rock-salt TaC (Fm-3m), -0.5% biaxial strain in the (110) plane; SCAN; DOS within ~0.2 eV of EF 0.298 states/eV per atom; average vF 9.973 10⁵ m/s
ReCoB₂ (No. 38); r2SCAN+rVV10; DOS within ~0.2 eV of EF 0.519 states/eV per atom; average vF 3.009 10⁵ m/s
TaVW4Mo2 (P-4m2); DFT-PBEsol; DOS within ~0.2 eV of EF 0.423 states/eV per atom
WPt₅ (No. 189); DFT (LDA); DOS within ~0.2 eV of EF 1.077 states/eV per atom
Mg₄Ag₃In (No. 123); DFT (LDA); DOS within ~0.2 eV of EF 0.273 states/eV per atom
RuIr₃ (No. 47); DFT (r2SCAN); DOS within ~0.2 eV of EF 0.907 states/eV per atom; average vF 5.616 10⁵ m/s; Drude ħω_p (rms average over x, y and z) 9.783 eV; product of resistivity and electron mean free path, averaged over directions 4.130 10⁻¹⁶ Ω m²; relative energy E_rel (reference: I4/mmm structure) 7.56 meV atom⁻¹
ScAgCuIn (No. 216); vdW-DF-cx; DOS within ~0.2 eV of EF 0.386 states/eV per atom; average vF 5.981 10⁵ m/s
CaIrCu (No. 74), keeping the CaIrPd lattice; DFT (LDA); DOS within ~0.2 eV of EF 0.746 states/eV per atom
Nb₂Cr₃Mo (No. 166), +1% (0001) biaxial strain; DFT (LDA); DOS within ~0.2 eV of EF 1.276 states/eV per atom
Sc₂TiTe₄ (No. 65); hybrid DFT (HSE06); DOS within ~0.2 eV of EF 0.253 states/eV per atom; spin polarization around the Fermi energy 46.62 %; largest on-site spin moment 1.336 μ_B
Ti₃Pt₄ (No. 139); r2SCAN+SOC; DOS within ~0.2 eV of EF 0.710 states/eV per atom
Ca₂Au₃Si (No. 25); DFT-PBEsol; DOS within ~0.2 eV of EF 0.378 states/eV per atom; Hill-averaged shear modulus GH 29.58 GPa; Young's modulus (Voigt–Reuss–Hill average) 77.74 GPa; Drude ħω_p (rms average over x, y and z) 5.107 eV; product of resistivity and electron mean free path, averaged over directions 14.57 10⁻¹⁶ Ω m²; ν_VRH 0.314